According to r2SCAN+D4, Bi2Ge2PoTe4 in P3m1 has a crystal density of 7.34 g/cm³.